Simulation summary

* Se(CF3)Cl(g) dissociating to SeCl(g) and CF3(g): PBE0-D3(BJ)//ωB97X-D3(BJ) (remark: not checked against measurements) BDE(0 K) 2.41 eV
* gas-phase dissociation Ge(tBu)Cl3 → Ge(tBu)Cl2 + Cl: ωB97M-V//ωB97X-D3(BJ) (remark: not checked against measurements) BDE(0 K) 4.01 eV
* dissociation of gaseous TeCl into Te and Cl atoms: r²SCAN-D4//ωB97X-D3(BJ) (remark: not checked against measurements) BDE(0 K) 2.73 eV
* removal of one hydrogen atom from an isolated SnH2Cl2 molecule to leave SnHCl2: CCSD(T)//ωB97X-D3(BJ) (remark: not checked against measurements) BDE(0 K) 3.08 eV
* gas-phase dissociation InH2(NHMe) → InH(NHMe) + H: PBE0-D3(BJ)//ωB97X-D3(BJ) (remark: not checked against measurements) BDE(0 K) 2.93 eV
* gas-phase dissociation ScHEt2 → ScEt2 + H: CCSD(T)//ωB97X-D3(BJ) (remark: not checked against measurements) BDE(0 K) 3.35 eV
* InF(NH2)(g) dissociating to InF(g) and NH2(g): r²SCAN-D4//ωB97X-D3(BJ) (remark: not checked against measurements) BDE(0 K) 0.88 eV
* the gas-phase dissociation Ir(PF3) → Ir + PF3: PBE0-D3(BJ)//ωB97X-D3(BJ) (remark: not checked against measurements; includes a large, rough spin-orbit shift) BDE(0 K) 2.57 eV